{"compound": "PdTeO3", "space_group": "P21/m", "system": "+1% biaxial strain in the (001) plane", "method": "N12", "median optical transition energy [eV]": 4.546}